r2SCAN-D4//ωB97X-D3(BJ) run on gas-phase dissociative ionization e⁻ + Ru(EtCp)Me → Ru(EtCp) + CH3⁺ + 2 e⁻ (remark: not checked against measurements) finished: thermochemical threshold energy at 0 K = 13.09 eV
r²SCAN run on a-In–Ga–Zn–O with cation ratio In:Ga:Zn = 3:1:1, O atom (neighbours Ga at 1.85 Å (which has 4 O), Ga at 2.02 Å (5 O), In at 2.04 Å (4 O); 2.77 Å from the defect) at interstitial H (charge -1; as H on metal; nearest metals In at 1.8 Å, In at 2.2 Å, Ga at 2.6 Å, In at 2.8 Å and In at 3.4 Å) (remark: not checked against measurements; a learned potential made the glass; usually not the lowest form at this charge; includes a lasting rearrangement of the glass; without the cell's charged background, about 0.2 eV higher per unit of positive charge; with the core hole its sign may differ) finished: initial-state O 1s binding-energy shift (relative to its element's mean in the defect-free film) = -0.34 eV, initial-state O 1s binding-energy shift (relative to the same atom without the defect) = -0.77 eV
rev-vdW-DF2 run on bare Mo(110), ordered monolayer of the phosphonic acid C2H7O3P (R-PO(OH)2 → RPO3H* + ½ H2, R = ethyl), 4.77 molecules per nm², 1 per cell (remark: this kind of calculation missed its lab check; such changes were mostly too negative) finished: change in work function on coating = -2.77 eV
rev-vdW-DF2 run on substitutional Pt at the Mo site 5.0 Å below the Si-terminated (112) surface of tetragonal MoSi2 (remark: this method missed its lab check on pure metals) finished: substitution energy (Pt taken from solid Pt, Mo returned to solid Mo) = 1.29 eV